At the HSE06 level, monoclinic BeZnHg4TeSe5 in Cm, #8 (remark: doubtful: it includes the strain energy of another functional's geometry) shows an excess enthalpy over a mechanical mixture of Cm Be2Hg4TeSe5 and Cm Zn2Hg4TeSe5 of 8.326 meV per atom.